Simulation summary

## amorphous InGaZnO4 cooled from the melt at 270 K/ps, Ga atom (neighbours O at 1.82, 1.82, 1.84 and 1.91 Å; nearest metal Zn at 2.99 Å; 4.48 Å from the defect) at an O vacancy (charge +1; the missing O was bonded to 1 In and 3 Zn; nearest metals In at 1.8 Å, Zn at 2.2 Å, Zn at 2.4 Å, Zn at 2.5 Å and Ga at 3.5 Å)
DFT-r2SCAN results
remark: a learned potential made the glass; it may ionize in a larger cell; this form is never the stable one in HSE06
local s spin magnetization inside the PAW sphere: 0.006 electrons
p contribution to the atom's net spin in its projector augmented-wave (PAW) sphere: 0.005 electrons
d component of the site-projected spin magnetisation (PAW sphere): 0.001 electrons

## tetragonal TiAl3 [#139], Hf replacing Ti (Hf(Ti))
optB86b-vdW on r2SCAN geometries results
remark: not checked against measurements
solution energy of Hf relative to bulk Hf and bulk Ti: 0.13 eV

## CuCl2(001), ligand transfer Cl* + Zn(C2H5)2 → C2H5* + ZnCl(C2H5), which hands C2H5 to a top Cu atom (originally bonded to 4 Cl), 1.67 nm² cell
r2SCAN+rVV10 results
remark: not checked against measurements; a lower magnetic state may exist
reaction energy to the adsorbed products, referenced to the separated reactants, excluding desorption: -0.79 eV
net reaction energy including product desorption, relative to the separated reactants, for the lowest-energy surface form found: -0.43 eV

## cubic Rh [#225], As substitutional (As(Rh))
DFT-r2SCAN results
point-defect relaxation volume from a 216-site supercell calculation: 0.9 Å3
nearest defect atom–Rh distance: 2.69 angstrom
Bader net charge of the arsenic atom forming the defect: 0.11 e

## gaseous HfCpF3, name: (cyclopentadienyl)trifluorohafnium
B2GP-PLYP-D3(BJ)//ωB97X-D3(BJ) results
remark: not checked against measurements; the ion is at best metastable; a dipole-bound anion wouldn't show in this basis
adiabatic electron affinity E_ea: -0.15 eV

## reaction Ir(EtCp)(CO)2* → Ir(EtCp)(CO)* + CO* on Ir(111)
rev-vdW-DF2 results
remark: this method missed its lab check
activation energy from the adsorbed reactant: 0.19 eV
transition-state energy relative to the gas-phase reactant: -3.44 eV

## amorphous SiO2 surface with OH at an areal density of 4.1 nm⁻², Sn atom (in a molecule with no bond to the surface; bonded to 4 N) of intact adsorbed Sn(NMe2)4, surface coverage 0.69 nm⁻²
r2SCAN ΔSCF on r2SCAN+rVV10 geometries results
remark: not checked against measurements; one small patch, and a learned potential made the glass; the surface is metastable, as it has a lower form; at best metastable, as a reacted form is lower
core-level Sn 3d5/2 binding-energy shift (relative to Sn bonded to 4 N in gaseous Sn(NMe2)4): 0.92 eV
initial-state part of the Sn 3d5/2 shift (relative to Sn bonded to 4 N in gaseous Sn(NMe2)4): 1.50 eV
final-state (screening) part of the Sn 3d5/2 shift (relative to Sn bonded to 4 N in gaseous Sn(NMe2)4): -0.58 eV

## Si-terminated IrSi(011) slab with one Sn atom substituted for Si in its uppermost atomic plane, unit cell with b < a < c
RPBE on rescaled rev-vdW-DF2 geometries results
remark: the same calculation in rev-vdW-DF2 missed its lab check on pure metals
E_sub (Sn replacing Si, solid α-Sn and solid Si references): 0.37 eV

## gaseous MoO2F2, N2 bath gas at 100 Pa, reactant at 10 Pa
r2SCAN-D4//PBE0-D3(BJ) results
remark: not checked against measurements
base-10 logarithm of the equilibrium fraction of formula units that are monomeric at 100 °C: 0.0
base-10 logarithm of the equilibrium fraction of formula units that are monomeric at 200 °C: 0.0
base-10 logarithm of the equilibrium fraction of formula units that are monomeric at 300 °C: 0.0
base-10 logarithm of the equilibrium fraction of formula units that are monomeric at 400 °C: 0.0

## Zn-substituted Pbca Hf0.5Zr0.5O2 (antipolar orthorhombic), Zn/(all cations) = 3.12%, compensating O vacancy site fraction = 1.56%, unstressed, disorder represented by a single Zr16Hf15ZnO63 quasirandom cell
r2SCAN+rVV10 results
remark: not checked against measurements
ΔE vs. Pca2_1: -12.2 meV per formula unit

## Σ83(735) STGB with tilt axis [11-2] in fcc Au
RPBE results
remark: the same calculation in r2SCAN missed its lab check
grain boundary energy: 0.306 J m⁻²

## polar orthorhombic Hf0.5Zr0.5O2 (space group 29) with a cation-site Ge fraction of 6.25%, stress-free, single Hf15Zr15Ge2O64 special quasirandom structure, collective polarization reversal through the nonpolar tetragonal intermediate
r2SCAN+rVV10 results
remark: not checked against measurements
activation barrier for ferroelectric switching: 29.9 meV per formula unit
energy offset of the reversed-polarization state from the starting state, without dopant migration: 9.8 meV per formula unit
switched charge density along c divided by two (P_s): 44.9 μC/cm²